crystal, symmetry, system, functional, substitutional energy [eV]
La7Rh3, "P6_3mc, #186", "substitutional Ir on the Rh site, sublattice concentration 1/12", r2SCAN meta-GGA, -0.23